Crystal	Space group	Case	Functional	Remark	Result
TiSiO4	C2	N substituting for O (site 5 of 5), 4.17% N	DFT-LDA	-	net spin moment of the cell 1 μB; largest spin moment on one atom 0.687 μB
ordered Sn0.75Ge0.25O2	P2, monoclinic	point defect Ga_Sn (site 1 of 3), 1 in 6	r²SCAN	-	net spin moment of the cell 1 μB; largest spin moment on one atom 0.184 μB
3C-silicon carbide	-	point defect In_Si, 1 in 27	PBEsol+D3	doubtful: the moment doesn't fit the electron count, so bands are partly filled on this k-mesh	net spin moment of the cell 0.735 μB; largest spin moment on one atom 0.069 μB
LiScBi2O7	C2, monoclinic	point defect N_O (site 3 of 4), 14.3% N	GGA-PBEsol	-	net spin moment of the cell 1 μB; largest spin moment on one atom 1.034 μB
InGaO3	R32, rhombohedral	point defect Zn_In, 12.5% Zn	GGA-PBEsol	-	net spin moment of the cell 0.998 μB; largest spin moment on one atom 0.087 μB
monoclinic lanthanum disulfide	-	point defect Sb_S (next to 5 La), 1 in 16	WC	doubtful: the moment doesn't fit the electron count, so bands are partly filled on this k-mesh	net spin moment of the cell 0.777 μB; largest spin moment on one atom 0.395 μB
cubic gallium phosphide	-	neutral point defect Ga_P, 32-atom cell	RPBE	doubtful: the moment doesn't fit the electron count, so bands are partly filled on this k-mesh	net spin moment of the cell 0.888 μB; largest spin moment on one atom 0.222 μB
CrFeO3	R-3, rhombohedral	neutral point defect Cr_Fe, 40-atom cell	GGA-PBE	-	net spin moment of the cell 14 μB; largest spin moment on one atom 3.771 μB
InCrO2Cl2	Pmm2, orthorhombic	point defect Sn_Cr, 1 in 4	rev-vdW-DF2	-	net spin moment of the cell 8.001 μB; largest spin moment on one atom 2.744 μB
GaAl2N3	Cm, monoclinic	neutral point defect Vac_N (site 3 of 6), 36-atom cell	PBE+D3	doubtful: the moment doesn't fit the electron count, so bands are partly filled on this k-mesh	net spin moment of the cell 0.778 μB; largest spin moment on one atom 0.271 μB
ordered In0.25Ga0.75Se	P3m1, trigonal	point defect Bi_Se (site 4 of 4), 1 in 16	DFT-LDA	doubtful	net spin moment of the cell 0.000 μB; largest spin moment on one atom 0.000 μB
magnesium orthosilicate	P-3m1, trigonal	point defect N_O (site 2 of 2), 3.12% N	GGA-PBEsol	-	net spin moment of the cell 1 μB; largest spin moment on one atom 0.490 μB
W3MoSe4Te4	Pm, monoclinic	neutral point defect Vac_Te (site 2 of 4), 24-atom cell	optB88-vdW	-	net spin moment of the cell 0.000 μB; largest spin moment on one atom 0.001 μB
mercury sulfide	P3221, trigonal	point defect Bi_S, 1 in 12	r²SCAN	-	net spin moment of the cell 1 μB; largest spin moment on one atom 0.258 μB
ordered Mg0.5Zn0.5Te	R3m, rhombohedral	point defect Ag_Zn (site 1 of 2), 1 in 8	r²SCAN	doubtful: the moment doesn't fit the electron count, so bands are partly filled on this k-mesh	net spin moment of the cell 0.542 μB; largest spin moment on one atom 0.061 μB
sulvanite-type copper tantalum sulfide	P-43m, cubic	point defect Sb_S, 1 in 16	revTPSS	doubtful	net spin moment of the cell 0.484 μB; largest spin moment on one atom 0.063 μB
wurtzite magnesium sulfide	P63mc, hexagonal	point defect As_S, 6.25% As	vdW-DF-cx	-	net spin moment of the cell 1 μB; largest spin moment on one atom 0.588 μB
face-centered cubic cobalt	-	point defect Au_Co, 1 in 27	r²SCAN	doubtful	net spin moment of the cell 48.08 μB
ilmenite-type MnSnO3	R-3	neutral Mn interstitial, 40-atom cell	r²SCAN	-	net spin moment of the cell 4.926 μB; largest spin moment on one atom 4.505 μB
SrCu3Sn4O12	Im-3, cubic	point defect Ag_Cu, 1 in 6	GGA-PBE	doubtful	net spin moment of the cell 4 μB
Ti3VO8	Cmmm	neutral H interstitial, 24-atom cell	HSE	-	net spin moment of the cell 3 μB; largest spin moment on one atom 1.350 μB
Cs2MnTe2	C2/c, monoclinic	point defect Rb_Cs, 1 in 12	r2SCAN+rVV10	-	net spin moment of the cell 0.000 μB; largest spin moment on one atom 4.351 μB
Cd3SSe2	Cm, monoclinic	point defect P_S (site 1 of 2), 1 in 6	r²SCAN	doubtful: the moment doesn't fit the electron count, so bands are partly filled on this k-mesh	net spin moment of the cell 0.849 μB; largest spin moment on one atom 0.201 μB
ordered Sc0.5In0.5N	Pmm2, orthorhombic	neutral point defect Vac_Sc (site 1 of 3), 24-atom cell	GGA-PBE	doubtful: the moment doesn't fit the electron count, so bands are partly filled on this k-mesh	net spin moment of the cell 2.434 μB; largest spin moment on one atom 0.158 μB